{"formula": "the reaction Al(N(CH3)2)3Cl* → Al(N(CH3)2)2Cl* + N(CH3)2* on Al/Sc-terminated Al3Sc(111)", "xc": "r²SCAN+rVV10//rev-vdW-DF2", "remark": "the same calculation in rev-vdW-DF2 missed its lab check", "reaction barrier measured from the adsorbed reactant [eV]": 0.61}
{"formula": "single N2 molecule in an interstitial position in amorphous 1:1 Ga-Zn oxide", "case": "at the edge of a void, where it stays intact as N2 at net charge 0, neither N attached to a metal, electron chemical potential at the CBM, N2 gas reservoir", "xc": "r2SCAN", "remark": "a learned potential made the glass; not checked against measurements; without dispersion; one site in one model", "energy of formation for charge state 0 [eV]": 1.03}
{"formula": "1,3-dimethylimidazol-2-ylidene adsorbed on bare RuO2(110)", "case": "molecularly adsorbed at 0.85 per nm²", "xc": "r²SCAN+rVV10", "remark": "this method missed its lab check; the slab's magnetism is unchecked; the slab's magnetism is probably much exaggerated", "electronic adsorption energy ΔE_ads, exothermic negative [eV]": -3.22}
{"formula": "a-SiO2 with 1.4 free OH/nm²", "case": "top Si atom (originally bonded to 4 O) carrying 2 CF3COO (the surface has 2 H on its O atoms), surface unit cell of 1.45 nm²", "xc": "r²SCAN+rVV10", "remark": "another bridge of the slab opens too; one patch of a glass that a learned potential made; the site is in a strained three-membered ring; the surface is metastable, as it has a lower form", "net Bader charge on the Si atom [e]": 3.34, "total ligand charge by Bader partitioning [e]": -1.70, "outward atomic displacement of Si [Å]": 1.20, "smallest bond length linking the silicon atom to the surface [Å]": 1.60, "residual coordination number of the Si atom to the surface": 2}
{"formula": "polar orthorhombic (Pca21) HfO2 with Gd on 6.25% of the cation sites and compensating vacancies on 1.56% of the O sites", "case": "(001) film at -3% biaxial strain, one quasi-random Hf30Gd2O63 cell", "xc": "HSE06 on r²SCAN+rVV10 geometries", "remark": "not checked against measurements; 4f levels left out", "calculated band gap (counting any defect levels) [eV]": 4.88}
{"formula": "amorphous 1:3:2 indium-gallium-zinc oxide", "case": "Ga atom (bonded to 4 O; 3.50 Å from the defect) at an O vacancy holding two H (charge 0; as two H on metals; the missing O was bonded to 1 Ga and 3 Zn; nearest metals Ga at 1.8 Å, Zn at 2.0 Å, Zn at 2.2 Å, Zn at 2.2 Å and Ga at 3.0 Å)", "xc": "HSE06 on r²SCAN geometries", "remark": "such values missed their lab check; a learned potential made the glass", "⁷¹Ga C_Q [MHz]": -14.7}
{"formula": "amorphous phase of InGaZnO4 (3 K/ps quench)", "case": "12 O atoms (those within 4 Å of the defect) at interstitial H (charge -1; as H on metal; nearest metals In at 1.8 Å, Zn at 1.9 Å, Zn at 2.1 Å, Zn at 2.3 Å and In at 3.2 Å)", "xc": "r2SCAN", "remark": "not checked against measurements; a learned potential made the glass; usually not the lowest form at this charge; includes a lasting rearrangement of the glass; without the cell's charged background, about 0.2 eV higher per unit of positive charge", "average O 1s XPS binding-energy shift (initial-state approximation, referenced to the same atoms without the defect) [eV]": 0.07}
{"formula": "Mg in place of Hf at the 180° domain wall on (010) in polar orthorhombic (Pca21) Hf0.5Zr0.5O2", "case": "with the tetragonal pattern reversed and the polar layers in register, which is locally Pbca, cations ordered in planes that alternate along c, charge -2, defect at (0, 0, 0) of the non-polar parent's cell, one defect per 53 Å² of wall, wall moving with oxygen crossing the cation plane", "xc": "r²SCAN+rVV10", "remark": "not checked against measurements", "domain-wall propagation barrier in the absence of the defect, at equal wall area [eV]": 0.743}
{"formula": "Si(100)-(2×1):H with one H on each dimer atom", "case": "etch step (*Si)2(*SiH)SiCl + HCl(g) → (*Si)2SiCl2 + *SiH2 (HCl breaking the Si-Si dimer bond), surface unit cell of 1.18 nm²", "xc": "HSE06-D3(BJ)//r²SCAN+rVV10", "remark": "not checked against measurements", "reaction energy referenced to the separated reactants [eV]": -0.76}
{"formula": "uncovered Pt(111) substrate", "case": "one impact of a neutral 6.8 eV Xe atom, θi = 30° from the normal, impact parameters b1 = 0.92 Å and b2 = 1.86 Å (both top-layer Pt), Ts = 0 K, depth = 0 at the topmost host atom, negative above", "xc": "r²SCAN molecular dynamics", "remark": "one trajectory, not a mean", "instantaneous separation r between the projectile and its nearest neighbour at 1.3 fs [Å]": 4.43, "instantaneous separation r between the projectile and its nearest neighbour at 24.1 fs [Å]": 3.81, "instantaneous separation r between the projectile and its nearest neighbour at 44.5 fs [Å]": 3.27, "instantaneous separation r between the projectile and its nearest neighbour at 65.2 fs [Å]": 2.79, "instantaneous separation r between the projectile and its nearest neighbour at 86.9 fs [Å]": 2.42, "instantaneous separation r between the projectile and its nearest neighbour at 113.9 fs [Å]": 2.18}
{"formula": "[La(H2O)9]³⁺(aq) + H2PO4⁻(aq) ⇌ [La(H2PO4)(H2O)8]²⁺(aq) + H2O", "case": "ligand, in any protonation state: phosphate", "xc": "ωB97M-V/SMD//B3LYP-D4 with 12 explicit outer waters", "remark": "this method missed its lab check; the method's mean absolute error on like measurements is 1.8 log units", "common logarithm of the equilibrium binding constant at 25 °C": 1.4, "ΔG°_rxn(25 °C) [kJ/mol]": -8.0}
{"formula": "amorphous Ga-Zn oxide (Ga:Zn = 5:1)", "case": "O atom (bonded to 2 Ga and 1 Zn; 3.03 Å from the defect) at an O vacancy holding one H (charge +1; as H on metal; the missing O was bonded to 2 Ga and 2 Zn; nearest metals Ga at 1.9 Å, Zn at 2.0 Å, Zn at 2.3 Å, Ga at 2.4 Å and Ga at 3.2 Å)", "xc": "r2SCAN", "remark": "not checked against measurements; a learned potential made the glass; without the cell's charged background, about 0.2 eV higher per unit of positive charge; with the core hole its sign may differ", "O 1s binding energy shift in the initial-state approximation, relative to the O mean in the pristine film [eV]": -0.57, "O 1s BE shift (initial state only, same atom, defective minus pristine) [eV]": 0.32}